Calculated properties

PBEsol predicts that v_In⁰ (site 2 of 2) in CaIn6Sn [P4/mmm] (relative to the pure elements, supercell of 32 atoms) (remark: doubtful) has an E_form of 0.7 eV.

PBEsol+D3(BJ) predicts that v_P⁰ (site 4 of 4) in Ga6P4AsSb [P3m1] (relative to the pure elements, supercell of 36 atoms) (remark: doubtful: it includes the strain energy of another functional's geometry) has an E_form of 3.4 eV.

LAK predicts that La_Y⁰ in LaY2Ga6 [P-31m] (relative to the pure elements, supercell of 27 atoms) (remark: doubtful: it includes the strain energy of another functional's geometry) has an E_form of 0.0 eV.

rMS-RPBEl predicts that N_i⁰ in Y5Si3 [I4/mcm] (32-atom supercell, Y-rich conditions) (remark: doubtful: it includes the strain energy of another functional's geometry) has an E_form of -2.5 eV.

r2SCAN gives v_As⁰ in Yb4Rh7As6 [Im-3m] (relative to the pure elements, supercell of 34 atoms) an E_form of 2.6 eV.

r2SCAN+rVV10 predicts that v_Hf⁰ in HfFe2Ge [Fm-3m] (relative to the pure elements, supercell of 32 atoms) (remark: doubtful: it includes the strain energy of another functional's geometry) has an E_form of 2.2 eV.

PBEsol gives v_Al⁰ in LaInAl [P-6m2] (relative to the pure elements, supercell of 36 atoms) (remark: doubtful: the cell's symmetry or starting geometry may have kept it from a lower structure) an E_form of 1.2 eV.

PBEsol gives Mg_Ni⁰ in MgLaNi2Ga2 [P-3m1] (relative to the pure elements, supercell of 24 atoms) an E_form of 1.0 eV.

LDA gives v_Se⁰ (next to 3 K, 1 Sr and 2 Th) in K2SrThSe4 [P2/m] (relative to the pure elements, supercell of 32 atoms) (remark: doubtful: it includes the strain energy of another functional's geometry) an E_form of 4.7 eV.

MACE-MPA-0 (machine-learned potential) predicts that a neutral Ir vacancy (site 2 of 3) in W4Ir5Zn [P4/mmm] (40-atom cell, from the pure elements) has an E_form of 3.6 eV.

rSCAN gives Ge_Ag⁰ in CaAg2Ge2 [I4/mmm] (relative to the pure elements, supercell of 25 atoms) (remark: doubtful: it includes the strain energy of another functional's geometry) an E_form of 0.4 eV.

vdW-DF predicts that v_O⁰ (site 1 of 6) in TaNbO5 [C2] (relative to the pure elements, supercell of 28 atoms) (remark: doubtful: it includes the strain energy of another functional's geometry) has an E_form of 6.5 eV.

PBEsol predicts that a neutral Cd vacancy in Cd2HgS2Te [Imm2] (30-atom cell, from the pure elements) has an E_form of 2.8 eV.

r2SCAN gives v_O⁰ (site 1 of 10) in Ta3NbO10 [P1] (relative to the pure elements, supercell of 28 atoms) an E_form of 6.6 eV.

HSE06 predicts that Si_Ru⁰ in MgRuSi4 [Fmmm] (relative to the pure elements, supercell of 24 atoms) (remark: doubtful: it includes the strain energy of another functional's geometry) has an E_form of 6.2 eV.

r2SCAN predicts that v_Ta⁰ (site 3 of 4) in Ta15Ru [Pm-3m] (32-atom supercell, Ru-rich conditions) has an E_form of 3.3 eV.

PBEsol gives Ga_V⁰ in VRh2Ga [I4/mmm] (relative to the pure elements, supercell of 32 atoms) an E_form of -0.1 eV.

PBEsol predicts that a neutral Al vacancy in ScAl2 [Cmmm] (72-atom cell, Al-rich) (remark: doubtful) has an E_form of 1.5 eV.

PET-OMat-S (machine-learned potential) predicts that a neutral Se-on-Sn antisite (next to 5 S and 1 Se) in W2Sn2S7Se [Cm] (36-atom cell, from the pure elements) has an E_form of 1.8 eV.

PBEsol gives C_i⁰ in MoCr2 [P63/mmc] (36-atom supercell, Cr-rich conditions) an E_form of 0.3 eV.

r2SCAN+SOC predicts that Mg_Sb⁰ in Mg2Pt5Sb [Pbam] (relative to the pure elements, supercell of 32 atoms) (remark: doubtful: it includes the strain energy of another functional's geometry) has an E_form of -1.3 eV.

HSE06 gives Ag_Cr⁰ in Ag2CrO2 [P-3m1] (relative to the pure elements, supercell of 35 atoms) (remark: doubtful: it includes the strain energy of another functional's geometry) an E_form of 7.6 eV.

r2SCAN+D3(BJ) predicts that v_S⁰ in ScSeS [P-1] (relative to the pure elements, supercell of 36 atoms) (remark: doubtful: it includes the strain energy of another functional's geometry) has an E_form of 2.9 eV.

r2SCAN gives a neutral Cu vacancy (site 3 of 3) in CoNi3Cu4 [Cmm2] (32-atom cell, from the pure elements) (remark: doubtful) an E_form of 1.4 eV.

PET-MAD-S 1.6 (machine-learned potential) predicts that Hf_Sc⁰ in ScHfMo4 [F-43m] (relative to the pure elements, supercell of 24 atoms) has an E_form of -0.2 eV.

r2SCAN+SOC predicts that Ba_i⁰ in Li4Ba3Bi4 [C2/m] (relative to the pure elements, supercell of 33 atoms) (remark: doubtful: it includes the strain energy of another functional's geometry) has an E_form of 0.8 eV.

LDA gives S_i⁰ in Ta2NbIn2S6 [C2] (relative to the pure elements, supercell of 33 atoms) (remark: doubtful: it includes the strain energy of another functional's geometry) an E_form of 0.2 eV.

r2SCAN predicts that v_Zn⁰ (4-fold site) in Ba2Au4Zn3Ga [P-4m2] (relative to the pure elements, supercell of 30 atoms) has an E_form of 0.6 eV.

LDA gives v_Se⁰ (site 3 of 4) in Nb2WReSe8 [Pmm2] (relative to the pure elements, supercell of 24 atoms) (remark: doubtful: it includes the strain energy of another functional's geometry) an E_form of 3.2 eV.

r2SCAN gives v_P⁰ in Hf3P [Cmcm] (24-atom supercell, Hf-rich conditions) an E_form of 1.4 eV.

r2SCAN predicts that He_i⁰ in Rb2ReCl6 [Fm-3m] (relative to the pure elements, supercell of 36 atoms) (remark: not the ground state) has an E_form of 0.2 eV.

BEEF-vdW predicts that La_i⁰ in La2AgIr3Ge4 [C222] (relative to the pure elements, supercell of 30 atoms) (remark: doubtful: it includes the strain energy of another functional's geometry) has an E_form of 4.5 eV.